trigonal ordered ZnSe0.5Te0.5 [P3m1], (11-20)-plane biaxial strain: +1.5%, cell clamped out of plane by GGA-PBE → lowest optical phonon at the zone centre (negative if imaginary) 47.09 cm⁻¹
half-Heusler yttrium palladium bismuthide by r²SCAN → lowest optical phonon at the zone centre (negative if imaginary) 126.4 cm⁻¹
CuAu-I ordered In0.5Ga0.5As by PET-OMAD-S+D3(BJ) (machine-learned potential) → lowest optical phonon at the zone centre (negative if imaginary) 47.27 cm⁻¹
orthorhombic CsHgSe [Cmcm] by MACE-MPA-0 (machine-learned potential) (remark: doubtful: it relaxed to a cell whose proportions differ from the given one's by over 8%) → lowest optical phonon at the zone centre (negative if imaginary) -101.5 cm⁻¹
tetragonal SnSi2Ge3 [I-4m2], (001)-plane biaxial strain: +1.5%, cell clamped out of plane by GFN1-xTB (tight binding) → lowest optical phonon at the zone centre (negative if imaginary) 51.68 cm⁻¹
trigonal Al4TeSe2S [P3m1] by MACE-MPA-0+D3(BJ) (machine-learned potential) → lowest optical phonon at the zone centre (negative if imaginary) 20.68 cm⁻¹
WMoS2Se2 [P-6m2], at 4 GPa by PBE+D3(BJ) → lowest optical phonon at the zone centre (negative if imaginary) 43.54 cm⁻¹
monoclinic PtNiGeSi [Pm] by SevenNet-0 (machine-learned potential) → lowest optical phonon at the zone centre (negative if imaginary) 50.07 cm⁻¹
dhcp silver by SCC-DFTB (tight binding) → lowest optical phonon at the zone centre (negative if imaginary) 32.49 cm⁻¹
tetragonal In2Ca2AsSb [P4mm] by PET-OMAD-S (machine-learned potential) → lowest optical phonon at the zone centre (negative if imaginary) 25.83 cm⁻¹
monoclinic Cr3MnSe4 [P2/m] by PET-OMat-S (machine-learned potential) (remark: not the ground state) → lowest optical phonon at the zone centre (negative if imaginary) 75.58 cm⁻¹
α-quartz SiO2 [P3221] by GGA-PBE → lowest optical phonon at the zone centre (negative if imaginary) 112.5 cm⁻¹, mean electronic relative permittivity 2.418 [experiment: electronic permittivity = 2.4 (α-quartz)]
tetragonal ordered Hg0.75Zn0.25Te [P-4m2], (001)-plane biaxial strain: +2.4%, cell clamped out of plane by LDA → lowest optical phonon at the zone centre (negative if imaginary) 24.04 cm⁻¹
PdSeS [Pca21], +0.75% biaxial strain in the (001) plane by rVV10 → lowest optical phonon at the zone centre (negative if imaginary) 25.62 cm⁻¹
cubic potassium tantalate (KTaO3) [Pm-3m], under biaxial strain of -2% in the (001) plane by GGA-PBE → lowest optical phonon at the zone centre (negative if imaginary) -157.0 cm⁻¹
hexagonal GaBNP [P-6m2], under biaxial strain of +0.5% in the (0001) plane by PET-OMat-S+D3(BJ) (machine-learned potential) → lowest optical phonon at the zone centre (negative if imaginary) -58.47 cm⁻¹
BaAl2HfO6 [P4/mmm] by GGA-PBE → lowest optical phonon at the zone centre (negative if imaginary) -222.8 cm⁻¹, mean electronic relative permittivity 5.149, long-wavelength refractive index (mean over directions) 2.269, birefringence (extraordinary less ordinary index) -0.170
orthorhombic CdHgPBr [Pmm2], uniaxially strained by +1.5% along [010] by GGA-PBEsol → lowest optical phonon at the zone centre (negative if imaginary) 51.77 cm⁻¹
epsilon-InSe [P-6m2], -2.4% biaxial strain in the (0001) plane, other dimensions held by PBE+D3(BJ) → lowest optical phonon at the zone centre (negative if imaginary) 20.06 cm⁻¹
AgCuAl [P3m1] by GGA-PBEsol → lowest optical phonon at the zone centre (negative if imaginary) 83.39 cm⁻¹
cubic Mg2HfTiO6 [Fm-3m] by GGA-PBE → lowest optical phonon at the zone centre (negative if imaginary) -305.5 cm⁻¹
NiAg [R-3m], +1% uniaxial strain along [0001] by EAM (force field) → lowest optical phonon at the zone centre (negative if imaginary) 90.07 cm⁻¹
sinoite (disilicon dinitride oxide), P = 15 GPa by GGA-PBE → lowest optical phonon at the zone centre (negative if imaginary) 214.8 cm⁻¹, mean electronic relative permittivity 3.530, long-wavelength refractive index (mean over directions) 1.879 [experiment: Si2N2O (sinoite, Cmc21) at ambient pressure: refractive index = 1.855 (at 589 nm, greatest principal value)]
cubic iridium oxide (IrO2) [Pa-3] by GGA-PBEsol → lowest optical phonon at the zone centre (negative if imaginary) 187.9 cm⁻¹